Calculated properties

Calculations on monoclinic ordered Zr0.5Ti0.5Se2 [#10] (ε_[010] = -3%, uniaxial) with mBEEF yield a density of states within about 0.2 eV of the Fermi energy of 0.096 states/eV per atom.

Calculations on orthorhombic Hf3ZrCN3 [#71] with r²SCAN+SOC yield a density of states within about 0.2 eV of the Fermi energy of 0.247 states/eV per atom.

Calculations on La2B3C [Imm2] with optB88-vdW yield a density of states within about 0.2 eV of the Fermi energy of 0.370 states/eV per atom.

Calculations on tetragonal ordered Mg0.5Zn0.5Pd [#123] with HSE06 hybrid DFT yield a density of states within about 0.2 eV of the Fermi energy of 0.196 states/eV per atom and an average electron speed at the Fermi level of 11.23 10⁵ m/s.

With r2SCAN meta-GGA, we obtain for trigonal SrMgCo2Si2 [#164] a density of states within about 0.2 eV of the Fermi energy of 0.381 states/eV per atom, a spin polarization near the Fermi level of 15.17 % and a highest spin magnetic moment among all atomic sites of 0.654 Bohr magnetons.

Calculations on orthorhombic Cu2SnTe3 [#44] (at p = 6 GPa) with r2SCAN meta-GGA yield a density of states within about 0.2 eV of the Fermi energy of 0.062 states/eV per atom.

With AM05, we obtain for cubic YZrLi2 [#225] (in the unit cell of YZrZn2) a density of states within about 0.2 eV of the Fermi energy of 1.326 states/eV per atom.

With rMS-RPBEl, we obtain for tetragonal Sr2GaO4 [#139] (in the unit cell of Sr2AlO4) (remark: doubtful: the average over energy may be far from the value at the Fermi level itself, and can even change the other way) a density of states within about 0.2 eV of the Fermi energy of 1.396 states/eV per atom.